First-principles data

compound; case; method; remark; minimum bond distance r_min(Ru–O) [Å]; longest Ru–O bond length [Å]; z − z(top heavy atom of the adsorbate-free surface) [Å]
Ru(0001), with a quarter layer of O in hcp hollows (2×2); Ru atom (bonded to 4 O) of intact adsorbed RuO4, coverage 0.99 per nm²; r2SCAN+rVV10; "partly dissociated, with a bond stretched by over 18%; at best metastable, as a reacted form is lower"; 1.65; 1.99; 1.5